First-principles data

* Ir(CH3C(O)CC(CH3)O)(C2H4)2 adsorbed on Ir(111): rev-vdW-DF2 (remark: some starts fell apart, so it may be short-lived) nearest-neighbour distance from adsorbate Ir to surface Ir 2.66 Å, minimum bond length from adsorbed-species carbon to surface iridium 2.07 Å, minimum bond length from adsorbed-species oxygen to surface iridium 2.10 Å, longest Ir-C bond length in the adsorbate 2.17 Å, longest carbon-carbon bond length in the adsorbate 1.52 Å, r(Ir–O) within the adsorbate 2.32 Å